Simulation summary

Formula; System; Theory; Remark; Summed infrared intensity of their stretches (after the step, field normal to the surface) [km/mol]
Si(100)-(2×1), with one OH and one H on each dimer, and every OH on the same side of the row; cell's unreacted O-H bonds (2, held in place) around the step O-H* + Hf(NEtMe)4 → O-Hf(NEtMe)3* + HNEtMe, 1.2 nm² cell; PBEsol Born charges; "not checked against measurements; the product may have lower forms; rough, from few k-points"; 13